HfTa₅Mo₆ (Immm), neutral point defect Oᵢ, supercell size: 24 atoms | GGA-PBEsol | D(E) averaged from about 0.4 eV below to about 0.4 eV above E_F: 0.724 states/eV per atom
CrMo₃C₂N₂ (P3m1), (112̄0) facet, 5.6 Å thick film | r²SCAN | net magnetic moment μ: 0.24 μ_B/atom
delafossite silver aluminate (R3̄m), point defect Hg_Al, sublattice concentration 1/7 | GGA-PBEsol (remark: doubtful: the moment doesn't fit the electron count, so bands are partly filled on this k-mesh) | total spin moment m_s of the cell: 0.860 Bohr magnetons | maximum site-projected spin moment: 0.107 Bohr magnetons
KLaGeSe₄ (P2₁), neutral point defect V_Se (site 2 of 4), supercell size: 28 atoms | GGA-PBEsol | calculated max. energy gap near E_F: 1.522 eV | calculated occupied-unoccupied gap: 1.522 eV
InGaAl₄Sb₆ (Pm), neutral point defect In_Sb (site 6 of 6), 48-site supercell, all Δμ = 0 relative to the elemental phases | LDA (remark: doubtful: it includes the strain energy of another functional's geometry) | energy of formation: 1.44 eV
CaSnO3 (R-3), Fe substituting for Sn, 1 in 8 | r²SCAN+rVV10 | total spin moment m_s of the cell: 4 Bohr magnetons | maximum site-projected spin moment: 3.439 Bohr magnetons
Zn2SnGeAs4 (I-4), Pb substituting for Sn, 1 in 5 | r²SCAN+rVV10 | substitution energy E_sub: 0.65 eV
Pt₄NiCu₅ (C2/m) | EAM (force field) | B_0: 178 GPa
MnCrIr6 (P-6m2) | GGA-PBEsol | heat of formation: -0.19 eV atom⁻¹
Ta₆AlGe (Pm3̄), point defect In_Ge, sublattice concentration 1/4 | r²SCAN+SOC | substitution energy E_sub: 0.99 eV
Sc3Rh2Al (P4/mmm) | HSE | calculated band gap E_g: 0.00 eV
Na2LaSbS4 (P2/m) | r²SCAN | avg. distance from S to its 6 NNs: 2.895 Å
RbK₂Mn₂F₇ (I4/mmm) | r²SCAN (remark: not the ground state) | unit cell dimension a: 4.204 Å | lattice constant c: 21.60 Å
Ca3CuIn3Si2 (P31m), neutral O interstitial, 27-atom cell, from the pure elements | GGA-PBEsol | energy of formation: -3.52 eV
Rb₂TeAt₆ (I4/m) | MS1 (remark: doubtful: it includes the strain energy of another functional's geometry) | heat of formation: -0.97 eV atom⁻¹
Ir₄Co (R3̄m), (101̄1) facet, 9.3 Å thick film | GGA-PBEsol | mean distance to the closest neighbouring atom: 2.554 Å | distance between the top and bottom atomic planes of the slab: 8.361 Å | shortest interatomic distance d_min: 2.508 Å
Cs₃IrH₆ (Fm3̄m) | GGA-PBEsol | heat of formation: -0.40 eV atom⁻¹
K₂PdS₂ (Cmc2₁), (010) facet, 5.7 Å thick film | PBEsol+DMFT | highest long-lived on-site d-electron moment in the paramagnetic (PM) phase: 0.019 Bohr magnetons | max. instantaneous d moment: 0.795 Bohr magnetons
LaInZnSe3 (P21/m) | GGA-PBEsol | B_0: 26 GPa
ZrSnPtSe₅S (Cm) | r²SCAN+rVV10 | heat of formation: -0.82 eV atom⁻¹
SiC (Amm2), neutral Si-on-C antisite (next to 2 C), 48-atom cell, C-rich | PET-OMat-S (machine-learned potential) | energy of formation: -0.48 eV
BaSr4Ca (Amm2) | r²SCAN | D(E) averaged from about 0.4 eV below to about 0.4 eV above E_F: 1.499 states/eV per atom | Voigt–Reuss–Hill shear modulus: 5.92 GPa | E_VRH: 15.17 GPa | highest Γ-point phonon frequency of the simulation cell: 105.9 cm^-1 | ΔH_mix relative to Ba₅Ca (P6̄2m) and Sr₅Ca (P6̄2m): 4.692 meV atom⁻¹ | Poisson's ratio (Voigt–Reuss–Hill average): 0.280
Ag₆InGa₈ (R3̄), neutral point defect V_Ag, supercell size: 30 atoms | r²SCAN+D3(BJ) | D(E) averaged from about 0.4 eV below to about 0.4 eV above E_F: 0.282 states/eV per atom
CuAl2Se4 (I-42m), (101) surface, 14.3 Å film | GGA-PBEsol | E_vac − E_F: 5.74 eV
germanium carbide (GeC) (P2/m), 2D sheet, 2-layer-thick film | HSE06+D3(BJ) | VBM depth below vacuum: 4.72 eV
Zr₄FeCu₃ (P4/mmm), neutral point defect V_Cu (site 1 of 2), supercell size: 32 atoms | r²SCAN | D(E) averaged from about 0.4 eV below to about 0.4 eV above E_F: 0.833 states/eV per atom | spin polarization around the Fermi energy: -8.71 % | maximum site-projected spin moment: 1.900 Bohr magnetons
TiPtSe₄ (C2/m) | optB88-vdW | heat of formation: -0.75 eV atom⁻¹
In₅Ga₃Se₇S (P1) | HSE06+D3(BJ) | calculated max. energy gap near E_F: 1.365 eV | calculated occupied-unoccupied gap: 1.365 eV
Ti₂AgAl₃ (P3m1) | HSE | D(E) averaged from about 0.4 eV below to about 0.4 eV above E_F: 0.454 states/eV per atom
Y₄Hf₂As₃P₃ (Cm) | r²SCAN | average volume per atom: 21.8 Å^3/atom
Mg3Y3Pt2Al (P-62m), (10-10) surface, 6.4 Å film | HISS+SOC (remark: doubtful) | D(E) averaged from about 0.2 eV below to about 0.2 eV above E_F: 0.507 states/eV per atom
Ti₆Ni₇ (R3̄m), (101̄1) facet, 12.1 Å thick film | r²SCAN | surface energy γ: 2.57 J/m^2